Simulation summary

## GaP, Au on the Ga site
DD-RSH-CAM results
remark: a further charge may be stable
most positive stable charge: 0.00 e
lowest stable charge state: -2 e

## cubic ordered Mg₀.₇₅Cd₀.₂₅Te (P-43m), Cu on the Cd site, an ordered alloy
r²SCAN+rVV10 with HSE06 band edges results
remark: this method missed its lab check
most positive stable charge: 1 e
lowest stable charge state: -1 e

## Pb2ZrTiO6 (R3m), Ag on Zr's site
DD-RSH-CAM results
remark: a charge may not be stable; a further charge may be stable
most positive stable charge: 4 e

## orthorhombic ordered Mg₀.₅Zn₀.₅O (Pmc2₁), Ni on the Mg site, an ordered alloy
HSE06 hybrid DFT results
remark: this method missed its lab check
most positive stable charge: 1 e
lowest stable charge state: 0.00 e

## rhombohedral Bi₂Se₃, F on the Se site, on the 6c site with 3 Bi neighbours at a mean 2.85 Å
HSE06 hybrid DFT results
remark: a further charge may be stable; this method missed its lab check
most positive stable charge: 1 e
lowest stable charge state: 0.00 e

## cubic ordered In₀.₂₅Al₀.₇₅As (P-43m), Li on the In site, an ordered alloy
HSE06 hybrid DFT results
most positive stable charge: 0.00 e
lowest stable charge state: -2 e

## MgAl₂O₄ spinel (Fd-3m), Si in an interstitial position
DD-RSH-CAM results
remark: a lower state may be missing; the guest may have taken a host atom's site; this method missed its lab check
most positive stable charge: 4 e

## triclinic ordered GeSe₀.₇₅S₀.₂₅ (P-1), Ag in an interstitial position, an ordered alloy
HSE06 hybrid DFT results
remark: a lower state may be missing; this method missed its lab check
most positive stable charge: 1 e
lowest stable charge state: -1 e